Simulation summary

triclinic C6H14P4O4Te2 (space group No. 2), -2.4% isotropic strain within the (001) plane
functional: DD-r2SCANH
calculated energy band gap: 1.48 eV

trigonal U2PN2 (space group No. 164)
functional: SevenNet-0 (machine-learned potential)
volume: 16.2 Å^3/atom